Calculated properties

Q: What does vdW-DF3-opt1 give for orthorhombic TaMoPt$_{4}$ in Pmmm?
A: The E$_{f}$ is -0.57 eV atom⁻¹.

Task: estimate the HSE06 result for spinel CdIn$_{2}$O$_{4}$ in Fd$\bar{3}$m.
Answer: calculated E$_{g}$^dir 2.623 eV

Task: estimate the MACE-MPA-0 (machine-learned potential) result for SnB2TiO6 in R-3.
Answer: E$_{f}$ -2.49 eV atom⁻¹

Task: estimate the GAM result for tetragonal LaPdMnGe$_{2}$ in I$\bar{4}$m2 ((110) in-plane biaxial strain of -1%).
Answer: density of states within about 0.2 eV of the Fermi energy 0.445 states/eV per atom, spin polarization near the Fermi level -12.15 %, largest atomic spin magnetic moment 3.884 Bohr magnetons, E$_{strained}$ − E$_{unstrained}$ 2.772 meV/atom and mean in-plane stress σ$_{∥}$ (positive = tensile) -1.707 GPa